Calculated properties

r²SCAN gives the Mg-Ir compound Mg₅Ir (C2/m) a reflectivity (450 nm) of 63 %, a reflectivity (550 nm) of 62 %, a reflectivity (633 nm) of 65 % and a reflectivity (650 nm) of 65 %. r²SCAN+rVV10 gives Ca₂LaInN (calcium lanthanum indium nitride) (P4/mmm) a reflectivity (450 nm) of 39 %, a reflectivity (550 nm) of 37 %, a reflectivity (633 nm) of 35 % and a reflectivity (650 nm) of 35 %. r²SCAN gives Rh4GaGe3 (R3) a reflectivity (450 nm) of 53 %, a reflectivity (550 nm) of 52 %, a reflectivity (633 nm) of 49 % and a reflectivity (650 nm) of 48 %. r²SCAN gives the Ni-Pt-Al compound NiPtAl₂ (P4/mmm) a reflectivity (450 nm) of 45 %, a reflectivity (550 nm) of 43 %, a reflectivity (633 nm) of 41 % and a reflectivity (650 nm) of 44 %. r²SCAN gives the Mg-Pt-Au compound Mg₆Pt₅Au (Cmmm) a reflectivity (450 nm) of 60 %, a reflectivity (550 nm) of 62 %, a reflectivity (633 nm) of 63 % and a reflectivity (650 nm) of 63 %. r²SCAN predicts that UFeGa (P-62m) has a reflectivity (450 nm) of 54 %, a reflectivity (550 nm) of 58 %, a reflectivity (633 nm) of 59 % and a reflectivity (650 nm) of 59 %. r²SCAN gives Ho4RhCd (F-43m) a reflectivity (450 nm) of 59 %, a reflectivity (550 nm) of 53 %, a reflectivity (633 nm) of 51 % and a reflectivity (650 nm) of 50 %. r²SCAN predicts that the Hf-Zr-Zn-Ga compound HfZrZn₂Ga₂ (P-3m1) has a reflectivity (450 nm) of 45 %, a reflectivity (550 nm) of 48 %, a reflectivity (633 nm) of 51 % and a reflectivity (650 nm) of 52 %. r²SCAN gives the Mg-Ir-Zn compound Mg₂IrZn₆ (P4₂/mnm) a reflectivity (450 nm) of 58 %, a reflectivity (550 nm) of 66 %, a reflectivity (633 nm) of 71 % and a reflectivity (650 nm) of 71 %. r²SCAN predicts that the Pd-Cu-Ag compound Pd₄Cu₄Ag (P-1) has a reflectivity (450 nm) of 54 %, a reflectivity (550 nm) of 60 %, a reflectivity (633 nm) of 63 % and a reflectivity (650 nm) of 63 %. r²SCAN predicts that W2RhPt5 (Amm2) has a reflectivity (450 nm) of 61 %, a reflectivity (550 nm) of 58 %, a reflectivity (633 nm) of 60 % and a reflectivity (650 nm) of 61 %. r²SCAN predicts that K3Nb8O21 (P63/mcm) has a reflectivity (450 nm) of 17 %, a reflectivity (550 nm) of 14 %, a reflectivity (633 nm) of 13 % and a reflectivity (650 nm) of 13 %. r²SCAN predicts that the Pt-Sn compound Pt₈Sn (I4/mmm) has a reflectivity (450 nm) of 60 %, a reflectivity (550 nm) of 64 %, a reflectivity (633 nm) of 67 % and a reflectivity (650 nm) of 67 %. r²SCAN predicts that Nb3Cr2Ru (P4/mmm) has a reflectivity (450 nm) of 59 %, a reflectivity (550 nm) of 61 %, a reflectivity (633 nm) of 60 % and a reflectivity (650 nm) of 59 %. r²SCAN+rVV10 gives PSiSn (Cmcm) a reflectivity (450 nm) of 49 %, a reflectivity (550 nm) of 44 %, a reflectivity (633 nm) of 52 % and a reflectivity (650 nm) of 54 %. r²SCAN+rVV10 predicts that GeLa₂Se (Pmmn) has a reflectivity (450 nm) of 34 %, a reflectivity (550 nm) of 32 %, a reflectivity (633 nm) of 34 % and a reflectivity (650 nm) of 35 %. r²SCAN predicts that SrCaCuGe2Si (Fmmm) has a reflectivity (450 nm) of 47 %, a reflectivity (550 nm) of 44 %, a reflectivity (633 nm) of 43 % and a reflectivity (650 nm) of 42 %. r²SCAN predicts that the Ba-Pd-Pt-Ga compound BaPdPtGa₂ (I-4m2) has a reflectivity (450 nm) of 32 %, a reflectivity (550 nm) of 59 %, a reflectivity (633 nm) of 63 % and a reflectivity (650 nm) of 64 %. r²SCAN gives Zr2TiPd4P4 (Pm) a reflectivity (450 nm) of 47 %, a reflectivity (550 nm) of 50 %, a reflectivity (633 nm) of 54 % and a reflectivity (650 nm) of 54 %. r²SCAN predicts that the Fe-Pt-Be compound FePt₂Be (P4/mmm) has a reflectivity (450 nm) of 55 %, a reflectivity (550 nm) of 55 %, a reflectivity (633 nm) of 56 % and a reflectivity (650 nm) of 56 %. r²SCAN predicts that the La-Mg-Au-Tl compound La₃Mg₃AuTl₂ (P-62m) has a reflectivity (450 nm) of 54 %, a reflectivity (550 nm) of 57 %, a reflectivity (633 nm) of 60 % and a reflectivity (650 nm) of 59 %. r²SCAN predicts that the W-Mo compound W₃Mo₁₃ (Amm2) has a reflectivity (450 nm) of 60 %, a reflectivity (550 nm) of 58 %, a reflectivity (633 nm) of 59 % and a reflectivity (650 nm) of 59 %. r²SCAN gives the Ni-Cu-Au-Zn compound NiCuAuZn (Pmmm) a reflectivity (450 nm) of 62 %, a reflectivity (550 nm) of 62 %, a reflectivity (633 nm) of 61 % and a reflectivity (650 nm) of 61 %. r²SCAN gives La₂Pt₄Ga₃Sb (lanthanum platinum gallium antimonide) (P-4m2) a reflectivity (450 nm) of 42 %, a reflectivity (550 nm) of 56 %, a reflectivity (633 nm) of 55 % and a reflectivity (650 nm) of 58 %.